At the LAK on r2SCAN geometries level, Si$_{3}$Ge:Se (P-4m2, [Se] = 7.5×10²⁰ cm⁻³, 2.08% of Si sites) (ordered (non-random) alloy, ordered array of neutral dopants, site adjacent to 2 Si and 2 Ge atoms, undoped-host r2SCAN cell, site point group C2v, SOC off) (remark: not checked against measurements; another form is close in energy, and other methods may prefer it; its carriers are neither clearly free nor bound) shows a conduction valley energy at k = 0.33·Z (from Γ) relative to the CBM in the undoped host of 0.156 eV.
According to TASK on r2SCAN geometries, Si$_{3}$Ge:C (P-4m2, [C] = 1.9×10²⁰ cm⁻³, 0.521% of Si sites) (ordered alloy, neutral-dopant supercell, site adjacent to 4 Si atoms, cell held at the pristine r2SCAN lattice, -42m point symmetry at the site, spin-orbit coupling omitted) (remark: not checked against measurements; another form is close in energy, and other methods may prefer it) has a conduction valley energy at k = 0.33·Z (from Γ) relative to the CBM in the undoped host of 0.254 eV and a doping-induced change in the energy of the electron valley at 0.33 along the Γ→Z line above the conduction band edge of 0.013 eV.
According to r²SCAN, Si3Ge (P-4m2) with As on 0.521% of the Si sites (1.9×10²⁰ cm⁻³) (ordered alloy, periodic array of neutral dopants, site beside 2 Si and 2 Ge, at the undoped r2SCAN lattice, site symmetry mm2, no spin-orbit coupling) (remark: not checked against measurements; another form is close in energy, and other methods may prefer it) has a conduction valley energy at k = 0.33·Z (from Γ) relative to the CBM in the undoped host of 0.189 eV and a doping-induced change in the energy of the electron valley at 0.33 along the Γ→Z line above the conduction band edge of -0.005 eV.
According to TASK on r2SCAN geometries, Si$_{3}$Ge:N (P-4m2, [N] = 2.5×10²⁰ cm⁻³, 2.08% of Ge sites) (ordered alloy host, neutral dopants in a periodic supercell, lattice fixed at undoped r2SCAN values, C$_{s}$ site, without spin-orbit coupling) (remark: not checked against measurements; another form is close in energy, and other methods may prefer it) has a conduction valley energy at k = 0.33·Z (from Γ) relative to the CBM in the undoped host of 0.254 eV and a doping-induced change in the energy of the electron valley at 0.33 along the Γ→Z line above the conduction band edge of 0.039 eV.